DFT results

- MnNb2 (I4/mmm, no. 139): GGA-PBEsol elastic constant C13 158.0 GPa, elastic constant C33 311.5 GPa, elastic constant C44 65.67 GPa, Poisson's ratio (Hill average) 0.353, longitudinal speed of sound in a polycrystal 5.953 km/s, transverse speed of sound in a polycrystal 2.837 km/s
- YLuO3 (Pnma), +1.5% biaxial strain in the (100) plane: GGA-PBEsol volume 13.5 Å³/atom
- Cu2PtTa (Pmmn, no. 59): GGA-PBEsol volume 13.8 Å³/atom
- BaCa4Te3Se2 (Cm), +1.2% biaxial strain in the (010) plane: r²SCAN calculated smallest direct gap 2.361 eV
- Ge3Pb3S2Se4 (P-3m1, no. 164): HSE12s calculated band gap 0.35 eV
- Nb3Co2Al3 (P-62m): PET-OMat-S (machine-learned potential) bulk modulus 155 GPa
- Ag3As2CsRb2 (R-3m, no. 166): vdW-DF-cx hole mass (harmonic mean over directions) 0.805 m_e
- phenanthrene (C14H10), at 2 GPa: r2SCANh calculated smallest direct gap 3.335 eV
- Bi2S3 (Pccn), +2.4% biaxial strain in the (001) plane: r²SCAN (remark: doubtful) hole mass (harmonic mean over directions) 1.149 m_e
- Ta4V5 (I4/mmm, no. 139): GGA-PBEsol elastic constant C33 286.1 GPa, elastic constant C44 36.78 GPa, Poisson's ratio (Hill average) 0.389, longitudinal speed of sound in a polycrystal 4.686 km/s, transverse speed of sound in a polycrystal 1.994 km/s, elastic Debye temperature 271.5 K
- ScGa2InN4 (Pmm2): GGA-PBEsol mean electron mass 0.23 m_e
- MoNbTaW (F-43m, no. 216): LDA density of states within about 0.2 eV of the Fermi level 0.566 states/eV per atom, mean Fermi velocity 8.316 10⁵ m/s
- GePb2S3 (Amm2, no. 38), on the lattice of Pb2SnS3: HSE06 calculated smallest direct gap 1.682 eV
- In4P4TeZn (R3m, no. 160): SevenNet-0 (machine-learned potential) (remark: without LO-TO splitting) top optical phonon 328 cm-1
- Cl6NbRb2 (Fm-3m, no. 225), on the lattice of Rb2NbBr6: LDA density of states within about 0.2 eV of the Fermi level 1.344 states/eV per atom
- Co2NiRuAl4 (Pmm2): HISS net moment 0.28 μB/atom